[r2SCAN-D4//ωB97X-D3(BJ)] gas-phase ion-pair formation e⁻ + Ru(EtCp)(CO)2 → Ru(EtCp)(CO)⁻ + CO⁺ + e⁻ (remark: not checked against measurements): E_th (thermochemical, 0 K) = 15.12 eV
[r2SCAN-D4//ωB97X-D3(BJ)] gas-phase reaction e + PdCl₂ → PdCl + Cl⁺ + 2e (remark: not checked against measurements): E_th (thermochemical, 0 K) = 15.76 eV
[r2SCAN-D4//ωB97X-D3(BJ)] gas-phase reaction e + C₂H₄ → C₂H₃ + H⁺ + 2e, parent molecule: ethylene: E_th (thermochemical, 0 K) = 18.07 eV
[CCSD(T)//ωB97X-D3(BJ)] gas-phase dissociative ionization e⁻ + BMe2(OH2) → BMe2 + H2O⁺ + 2 e⁻ (remark: not checked against measurements): E_th (thermochemical, 0 K) = 12.73 eV
[PBE0-D3(BJ)//ωB97X-D3(BJ)] gas-phase dissociative ionization e⁻ + RuEt(CO)2 → RuEt(CO)⁺ (rearranged) + CO + 2 e⁻ (remark: not checked against measurements; a ground state's spin is unsure): E_th (thermochemical, 0 K) = 9.05 eV
[CCSD(T)//ωB97X-D3(BJ)] the gas-phase dissociative electron attachment e⁻ + RhF(CO)3 → Rh(CO)3⁻ + F (remark: not checked against measurements): E_th (thermochemical, 0 K) = 1.98 eV
[B2GP-PLYP-D3(BJ)//ωB97X-D3(BJ)] gas-phase dissociative ionization e⁻ + GaCl(NMe2) → GaCl + NMe2⁺ + 2 e⁻ (remark: not checked against measurements; a ground state's spin is unsure; the ion is taken intact, though it has a lower isomer): E_th (thermochemical, 0 K) = 9.73 eV
[PBE0-D3(BJ)//ωB97X-D3(BJ)] CF₃⁻ + SiH₂ fragmentation channel in DEA to gaseous SiH₂(CF₃) (remark: not checked against measurements): E_th (thermochemical, 0 K) = 1.19 eV